Computed values

At the r²SCAN level, a (110)-oriented FeB-type HfSi surface (Pnma, orthorhombic) shows a work function φ of 3.75 eV.
At the r²SCAN level, the (201) surface of CaPtGe (Pnma) shows a work function φ of 3.31 eV.
According to r²SCAN, the (10-10) surface of Sc4AlN3 (P63/mmc) has a work function φ of 2.99 eV.
According to r²SCAN, a (10-13)-oriented hexagonal Ni₂Ge surface (P6₃/mmc, hexagonal) (spin polarisation off) has a work function φ of 4.69 eV.